Computed values

With r²SCAN shifted to the HSE06 gap, we obtain for monoclinic O9P3Sb (Cc) a direct absorption edge (α = 1 μm⁻¹) of 6.13 eV, a theoretical absorption onset energy minus bandgap of 0.08 eV, a direct absorption edge (α = 10 μm⁻¹) of 6.24 eV, a linear absorption coefficient (direct transitions, 589 nm) of 0.00 per μm and an ideal solar cell efficiency for a 0.5 μm thick absorber with direct absorption only of 0.0 %.